Calculated properties

At the r²SCAN+rVV10 level, monoclinic (P21/c) Hf0.5Zr0.5O2 with Pr on 12.5% of the cation sites and compensating vacancies on 3.12% of the O sites (stress-free, one quasi-random Hf14Zr14Pr4O62 cell) shows a monoclinic angle of 98.5 ° and a volume per cation of 35.82 Å3. According to r²SCAN+rVV10, magnesium and molybdenum co-doped ZrO2, monoclinic P21/c polymorph, 6.25% and 6.25% of cation sites respectively (fully relaxed Zr28Mg2Mo2O64 supercell, one special quasi-random structure) has a monoclinic angle of 99.0 ° and a volume per cation of 34.60 Å3. According to r²SCAN+rVV10, barium and tungsten co-doped Hf0.5Zr0.5O2, monoclinic P21/c polymorph, 3.12% and 3.12% of cation sites respectively (fully relaxed Hf15Zr15BaWO64 supercell, one special quasi-random structure) has a monoclinic angle of 98.7 ° and a volume per cation of 34.87 Å3.